Sc_Ti-Na_Sr in tetragonal TiSrO3 (charge -1, spin 1/2, about C1 symmetry, nucleus: Sr with 12 O at 2.63 to 2.88 Å, 2.87 Å from the atom with the most spin) was studied in HSE06 hybrid DFT (remark: this charge is never the stable one; some of the distortion may be the host's own; the isotropic part lacks core polarization), where its smallest-magnitude principal value of the ⁸⁷Sr hyperfine tensor equals 2.65 MHz, its ⁸⁷Sr A-tensor principal component (second largest in magnitude) equals 3.16 MHz and its largest-magnitude principal value of the ⁸⁷Sr hyperfine tensor equals 3.31 MHz.
Sr_La-Hf_La in hexagonal La2O3 in P-3m1, trigonal (charge +1, spin 1/2, about C1 symmetry, nucleus: Sr with 6 O at 2.41 to 2.76 Å, part of the defect, 5.46 Å from the atom with the most spin) was studied in HSE06 hybrid DFT (remark: a lower, rearranged state exists; the isotropic part lacks core polarization), where its smallest-magnitude principal value of the ⁸⁷Sr hyperfine tensor equals 0.07 MHz, its ⁸⁷Sr A-tensor principal component (second largest in magnitude) equals 0.16 MHz and its largest-magnitude principal value of the ⁸⁷Sr hyperfine tensor equals 0.17 MHz.